Simulation summary

Rh2Cu3 in I4/mmm by PET-OMat-S (machine-learned potential) → E_form 0.10 eV atom⁻¹
RbMg4Sb3 in P4/mmm by r2SCAN → average volume per atom 31.4 Å³ per atom
CaNiOS in Cmc21 by MACE-MPA-0 (machine-learned potential) → Voigt–Reuss–Hill shear modulus 36.18 GPa, Hill-averaged Young's modulus 90.90 GPa, frequency of the highest optical mode at Γ in the computed cell 405.1 cm⁻¹, isotropic Poisson ratio (VRH) 0.256, isotropic aggregate V_P 5.601 km s⁻¹, polycrystalline shear wave velocity 3.207 km s⁻¹
Ag2HgZrS2TeSe in P1 by r2SCAN → frequency of the lowest Γ-point optical mode (negative values denote imaginary frequencies) 18.78 cm⁻¹